## monoclinic Mg$_2$Ca$_2$Sr$_2$As$_3$P in Cm
DFT (r2SCAN) results
mean P–neighbor distance (6 nearest neighbors): 2.893 Å
mean As–neighbor distance (6 nearest neighbors): 2.946 Å